formula	symmetry	theory	result
Tl2AgNpBr8	P2/m	r2SCAN+U	electrons per atom (filled shells, Np 5f) 3.8; band centre from the Fermi level (filled shells, Np 5f) -1.74 eV; electrons per atom (filled shells, Br 4p) 5.3; band centre from the Fermi level (filled shells, Br 4p) -1.91 eV
Co5SiB2	I4/mcm	r²SCAN	interband ε2 (3 eV) 12; interband ε2 (5 eV) 8.2